[VCl(OH)₃(H₂O)]⁻ dissolved in water, trigonal bipyramidal, triplet by B3LYP-D4/C-PCM with 12 explicit outer waters -> average vanadium–chlorine bond length 2.493 angstrom, mean V–O(hydroxo) distance 1.892 angstrom, average V–OH₂ bond length 2.124 angstrom, number of hydrogen bonds donated to outer-sphere water molecules 4, number of hydrogen bonds donated to the solute by outer-shell water molecules 8